Computed values

## MoIr2B2 in P63/mmc
DFT (r2SCAN) results
density: 14.32 g/cm³
energy above competing phases: 261 meV/atom
cohesive energy: 6.58 eV/atom
states at Fermi level: 0.75 per eV per atom

## rock-salt ScN in Fm-3m, no spin
DFT (r2SCAN) results
density: 4.30 g/cm³
cohesive energy: 6.59 eV/atom
measured: ScN (cubic, Fm-3m): density = 4.21 g/cm³ (theoretical density); ScN (rock-salt, Fm-3m): cohesive energy = 6.7 eV per atom

## Mn4FeIr in Amm2
DFT (r2SCAN) results
density: 9.66 g/cm³
energy above competing phases: 71 meV/atom
cohesive energy: 4.29 eV/atom
states at Fermi level: 0.64 per eV per atom

## La₅Al₈ in Immm
DFT (r2SCAN) results
density: 4.29 g/cm³
energy above competing phases: 40 meV/atom
cohesive energy: 4.20 eV/atom
states at Fermi level: 0.52 per eV per atom

## BiCdO2I in C2/m
r²SCAN+rVV10 results
density: 7.63 g/cm³
cohesive energy: 3.37 eV/atom

## Ca6La2O9 in P-31m
DFT (r2SCAN) results
density: 4.16 g/cm³
energy above competing phases: 95 meV/atom
cohesive energy: 5.96 eV/atom

## Li₇DyS₅ in P2/m
DFT (r2SCAN) results
density: 2.71 g/cm³
energy above competing phases: 27 meV/atom

## HfMoO4(TeO3) in P1
r²SCAN+D4 results
density: 5.08 g/cm³
energy above competing phases: 25 meV/atom

## Na₂PdTe₂ in C2/m
r²SCAN+rVV10 results
density: 4.94 g/cm³
cohesive energy: 3.12 eV/atom

## K₂SnBi in Pbcm
r²SCAN+rVV10 results
density: 4.63 g/cm³
energy above competing phases: -26 meV/atom
cohesive energy: 2.42 eV/atom
states at Fermi level: 0.17 per eV per atom

## LiMn₂Ge in F-43m
DFT (r2SCAN) results
density: 5.79 g/cm³
cohesive energy: 3.20 eV/atom
states at Fermi level: 0.33 per eV per atom

## BaDy2NiO5 in Immm
r²SCAN+U results
density: 8.13 g/cm³
energy above competing phases: 6 meV/atom